[r2SCAN on HSE06 geometries] HfSiO4 (I41/amd), Al on Si's site next to Y on Hf's site, charge -1, spin 1/2, about Cs symmetry, nucleus: O with 1 Si at 1.63 Å and 2 Hf at 2.11 to 2.29 Å, 2.73 Å from the atom with the most spin, mean of 2 alike: e²qQ/h for ¹⁷O = 2.69 MHz, Voronoi atomic spin population ρ = 0.042 electrons
[hybrid DFT (HSE06)] F on S's site in free-standing monolayer WS2 (2H) under 2% biaxial tension (remark: such sites, shapes and spins missed their lab check): total spin moment, charge state -1 = 0.0 Bohr magnetons, d_NN(F–W), q = -1 = 2.14 Å, Bader (QTAIM) charge of the F atom, q = -1 = -0.75 e
[TASK on r2SCAN geometries] heavily cadmium-doped GaSb (F-43m, 1.1×10²¹ dopant atoms/cm³ on 6.25% of the gallium sites), periodic array of neutral dopants, at the undoped r2SCAN+rVV10 lattice, no spin-orbit coupling (remark: the same calculation in HSE06 missed its lab check): calculated Δ(E_C − E_V) on doping for the host-like band edges = -0.027 eV
[hybrid DFT (HSE06)] an O vacancy near the interface of amorphous ZrO2 on amorphous Al2O3, 3.2 Å into the amorphous ZrO2 from interface 1, at a site bonded to 3 Zr (remark: one site in one model): net spin polarization N↑ − N↓ in charge state +2 = 0.00 Bohr magnetons, minimum Zr–Zr distance across the vacancy (q = +2) = 3.46 Å
[DFT-PBEsol] amorphous HfO2 with 6.7 OH/nm², band of the O-H stretch of weakly hydrogen-bonded OH bonded to two Hf (the higher in wavenumber of 2 such; 2 modes per cell) at the reacting site after the step O-H* + HfCl4 → O-HfCl3* + HCl, 1.2 nm² cell (remark: not checked against measurements; one small patch, and a learned potential made the glass; the product may have lower forms; rough, from few k-points): IR intensity per cell summed over both in-plane directions = 430 km/mol
[TASK] substitutional zinc (Zn_In) near the interface in an amorphous HfO2-on-In2O3 stack, both layers amorphous, 3.1 Å into the amorphous In2O3 from interface 1 (remark: one site in one model; the glass itself may hold the carrier; includes a wider rearrangement of the stack; involves a charge at which the stack's own anions bond to each other; the same calculation in HSE06 missed its lab check): +2/+1 trap level above the valence band edge of amorphous In2O3 = 0.08 eV, +1/-1 trap level above the valence band edge of amorphous In2O3 = 0.84 eV
[r2SCAN+rVV10] a-Ga2O3, reaction Ga-O + HCl → Ga-Cl + H-O of one molecule with one Ga-O bond, at one 1.84 Å bond picked as typical, with the attacked Ga bonded to 4 O, and the leaving O to 3 Ga at angles of 114° and 114° to the bond, in the product (remark: a learned potential made the glass; other bonds change too; the molecule falls apart with no barrier; the attacked bond doesn't fully break): net atomic charge on the attacked Ga (Bader) = 1.94 e, Bader effective charge of the departing O atom = -1.31 e, partial charge (Bader) on the molecule's Cl = -0.69 e, QTAIM charge of the transferred H atom = 0.65 e
[ωB97M-V/C-PCM//B3LYP-D4] aqueous reaction H2O2 + H16GeO2Si9 (SMILES O[Si]1(O)[SiH]2[SiH2][SiH]3[SiH2][SiH]([SiH2]2)[SiH2][GeH]1[SiH2]3) → H2O + H16GeO3Si9 (SMILES O[Si]1(O)[O][GeH]2[SiH2][SiH]3[SiH2][SiH]([SiH2][SiH]1[SiH2]3)[SiH2]2), undissociated molecules at 1 mol/L in pure water, no explicit solvent (remark: checked against only a few measurements): Gibbs free energy of reaction at 25 °C = -444.9 kJ/mol